r2SCAN+rVV10 run on BiSbTe3 [P2/m, No. 10], Se substituting for Te, ordered alloy, 1e site, 2 Sb + 4 Bi neighbours at a mean 3.23 Å finished: selenium Bader net charge at a total defect charge of 0 = -0.83 e